DFT results

With rev-vdW-DF2//r2SCAN+rVV10, we obtain for the etch step (*O)2SiF2 + HCl(g) → (*O)SiClF2 + *OH (HCl breaking the Si-O back bond) on α-quartz SiO2(0001) at a coverage of 9.7 F nm⁻² (1.44 nm² cell) (remark: r2SCAN+rVV10 missed its lab check on barriers) an E_act (adsorbed reactants → TS) of 1.35 eV, a saddle-point energy relative to the separated-reactant asymptote of 1.18 eV, a reverse barrier height of 0.58 eV and an overall energy barrier (largest rise from any state to a later one) of 1.35 eV.